tetragonal GeO2(110)/cubic LaN(100) interface, coincidence cell 2; r2SCAN+rVV10; ideal work of separation: 1.42 J/m²; shortest interatomic distance across the interface: 1.79 Å; interface dipole Δ: 2.98 eV
rhombohedral KTbS2(0001)/rhombohedral Al2O3(0001) heterojunction; r2SCAN+rVV10 with HSE06 band edges (remark: 4f levels left out); VBM of KTbS2 relative to Al2O3: 2.65 eV; CBM of KTbS2 relative to Al2O3: -2.40 eV
I4/mcm Mo5Si3(100) on Fm-3m HfN(100); r2SCAN+rVV10; ideal work of separation: 3.21 J/m²; shortest interatomic distance across the interface: 2.21 Å; contact potential difference: 2.13 eV
Pnma LaInO3(001) on P-4m2 InGaAs2(100) [zincblende (110)]; r2SCAN+rVV10 with HSE06 band edges; VBM of LaInO3 relative to InGaAs2: -2.31 eV; CBM of LaInO3 relative to InGaAs2: 1.48 eV
tetragonal GeO2(110)/hexagonal MoS2(0001) interface; r2SCAN+rVV10; ideal work of separation: 0.344 J/m²; shortest interatomic distance across the interface: 2.92 Å; interface dipole Δ: -0.0817 eV
hexagonal MoN(10-10)/tetragonal BaCu2O2(001) interface; r2SCAN+rVV10 (remark: this method failed a lab check: work of separation); ideal work of separation: 1.28 J/m²
monoclinic PrCuS2(001)/tetragonal CuGaS2(101) heterojunction; r2SCAN+rVV10 with HSE06 band edges (remark: 4f levels left out); VBM of PrCuS2 relative to CuGaS2: -0.509 eV; CBM of PrCuS2 relative to CuGaS2: -0.636 eV
Fm-3m AgCl(110) on F-43m BP(110); r2SCAN+rVV10; ideal work of separation: 1.23 J/m²; shortest interatomic distance across the interface: 1.90 Å; interface dipole Δ: -0.500 eV